Simulation summary

Task: estimate the DFT-PBEsol result for cubic AsTe (space group Fm-3m) (ε<sub>biax</sub> = +0.5% in the (111) plane).
Answer: lattice constant a 5.841 Å, density 6.753 g/cm³, average nearest-neighbor distance ⟨d<sub>NN</sub>⟩ 2.920 Å, minimum first-shell distance around As 2.920 Å, longest As–X distance (X = first-shell neighbor) 2.920 Å and (111) out-of-plane strain -0.790 %

Q: What does DFT (LDA) give for rhombohedral Zr<sub>3</sub>Ti<sub>3</sub>Hg<sub>2</sub> (space group R32)?
A: The lattice constant a is 7.469 Å, the length of lattice vector c is 9.177 Å, the density is 9.198 g/cm³, the average nearest-neighbor distance ⟨d<sub>NN</sub>⟩ is 2.711 Å, the minimum first-shell distance around Zr is 2.643 Å and the longest Zr–X distance (X = first-shell neighbor) is 3.275 Å.

Task: estimate the DFT-PBEsol result for GeSi2N4 (space group P21/m) (at 10 GPa).
Answer: lattice constant a 7.618 Å, lattice parameter b 2.928 Å, length of lattice vector c 7.666 Å, density 4.126 g/cm³, average nearest-neighbor distance ⟨d<sub>NN</sub>⟩ 1.727 Å and minimum first-shell distance around N 1.710 Å

Task: estimate the DFT-PBEsol result for W (space group Im-3m).
Answer: lattice constant a 3.153 Å, density 19.47 g/cm³ and average nearest-neighbor distance ⟨d<sub>NN</sub>⟩ 2.731 Å
As measured, W (Im-3m) has a = 3.17 Å (bcc, 298 K) and a density of 19.25 g/cm³ (near STP).

Task: estimate the DFT-PBE result for rhombohedral LiFe<sub>6</sub>Ge<sub>3</sub>Si (space group R3m) (uniaxially strained by -1.2% along [0001]).
Answer: lattice constant a 5.003 Å, length of lattice vector c 19.11 Å, density 7.071 g/cm³, average nearest-neighbor distance ⟨d<sub>NN</sub>⟩ 2.426 Å, minimum first-shell distance around Li 2.431 Å and longest Li–X distance (X = first-shell neighbor) 2.433 Å

Q: What does DFT-PBEsol give for K4CuCrS4 (space group I222) (+1% biaxial strain in the (001) plane)?
A: The lattice constant a is 6.055 Å, the lattice parameter b is 6.640 Å, the length of lattice vector c is 12.53 Å, the density is 2.637 g/cm³, the average nearest-neighbor distance ⟨d<sub>NN</sub>⟩ is 2.641 Å and the minimum first-shell distance around S is 2.285 Å.

Q: What does DFT-PBE give for hexagonal lead telluride (PbTe) (space group P6<sub>3</sub>/mmc)?
A: The lattice constant a is 4.570 Å, the length of lattice vector c is 7.964 Å, the density is 7.720 g/cm³, the average nearest-neighbor distance ⟨d<sub>NN</sub>⟩ is 3.305 Å, the minimum first-shell distance around Pb is 3.305 Å and the longest Pb–X distance (X = first-shell neighbor) is 3.305 Å.
In the lab, PbTe (cubic, Fm-3m) shows a density of 8242 kg/m³ (300 K).

Task: estimate the DFT-PBEsol result for rhombohedral In<sub>3</sub>AlO<sub>6</sub> (space group R3) (ε<sub>biax</sub> = -2.4% in the (0001) plane).
Answer: lattice constant a 5.205 Å, length of lattice vector c 14.39 Å, density 6.900 g/cm³, average nearest-neighbor distance ⟨d<sub>NN</sub>⟩ 1.974 Å, minimum first-shell distance around O 1.895 Å and longest O–X distance (X = first-shell neighbor) 2.264 Å